V$_2$MoI$_6$ in P$\bar{3}$1m, #162 / r2SCAN+U+rVV10 / net moment 0.00 μB per atom
Na$_2$B$_2$S$_5$ in C2/c, #15 / DFT-PBE / net moment 0.00 μB per atom
GaGeTe in R-3m / r2SCANh / net moment 0.00 μB per atom
CuF$_3$ in P6$_3$22, #182 / DFT-r2SCAN / net moment 0.00 μB per atom
MnFePt$_2$ in P4/mmm, #123 / DFT-r2SCAN / net moment 0.92 μB per atom
Ta$_2$VRu$_3$ in P2/m, #10 / DFT-PBE / net moment 0.21 μB per atom
NaY$_3$SiS$_7$ in P6$_3$, #173 / r2SCANh / net moment 0.00 μB per atom
BaNd$_2$ZnS$_5$ in I4/mcm, #140 / DFT-PBE (remark: 4f moments left out) / net moment 0.00 μB per atom
CeNi2Zn in R-3m / DFT-r2SCAN / net moment 0.00 μB per atom
Sc$_2$Al in P6$_3$/mmc, #194 / DFT-r2SCAN (remark: the magnetic order is undecided) / net moment 0.26 μB per atom
costibite CoSbS in Pmn21 / DFT-PBE / net moment 0.00 μB per atom
La$_6$OsGa$_2$ in Immm, #71 / DFT-r2SCAN / net moment 0.00 μB per atom